When Y2AuSn3 in Fmmm is calculated with DFT (r2SCAN), the volume-normalised absorption cross-section of a small spherical particle in water over 400–700 nm is 16 μm²/μm³ and the volume-normalised absorption cross-section of a small spherical particle in water over 700–1350 nm is 4.4 μm²/μm³.